DFT results

Compound & Case & Theory & Remark & ¹⁷O NMR quadrupolar coupling parameter C_Q [MHz] \\
\hline
amorphous InGaZnO$_4$ quenched at 270 K/ps & O atom (bonded to 1 Ga and 2 Zn; 3.32 Å from the defect) at an O vacancy holding one H (charge +1; as H on metal; the missing O was bonded to 2 In and 2 Zn; nearest metals In at 1.9 Å, In at 2.4 Å, Zn at 2.8 Å, Zn at 2.8 Å and Zn at 3.0 Å) & HSE06 on r2SCAN geometries & such values missed their lab check; a learned potential made the glass & 4.29 \\